Simulation summary

r²SCAN + one-dimensional multiphonon theory with HSE06 coupling run on 4H-carborundum, Mg_Si–C_Si pair, one Si(h) and one Si(k) site, total magnetic moment 2 μB in charge state 0 and 1 μB in charge state -1, metastable configuration for charge -1 (remark: the spin is unsure; near or past the s-wave limit, so it only shows fast capture; such values missed their lab check badly, and real capture can be far faster) finished: direct multiphonon capture cross-section at 300 K (hole capture at charge -1) = 4.6e-14 cm²